{"formula": "Ta14WMo", "sg": "P4/mmm", "xc": "r²SCAN", "CIE 1976 lightness": 72, "CIELAB a* (+ red, − green)": 3, "yellowness (b*)": -3, "C*": 4}
{"formula": "Hf2ZrGa4", "sg": "I4/mmm, No. 139", "xc": "r²SCAN", "shortest Ga–Ga distance [Å]": 2.57, "shortest Hf–Ga bond length [Å]": 2.81, "shortest Zr–Ga bond length [Å]": 2.87}
{"formula": "Na2TlYF8", "sg": "Pmmm, No. 47", "xc": "r²SCAN", "average electron effective mass [m_0]": 0.94}
{"formula": "CaMg4Ag", "sg": "Pmma", "xc": "r²SCAN", "remark": "metallic, and in good metals electrons carry most of the heat", "Pugh's ductility index (B/G)": 1.99, "longitudinal sound velocity [km s⁻¹]": 4.83, "transverse elastic wave velocity vt [km s⁻¹]": 2.65, "vm [km s⁻¹]": 2.95, "θ_Debye [K]": 302, "amorphous limit of the lattice thermal conductivity [W/(m K)]": 0.67}